With r2SCAN, we obtain for KPd2Cu3 in P6/mmm a centroid of the occupied copper d states of -2.25 eV.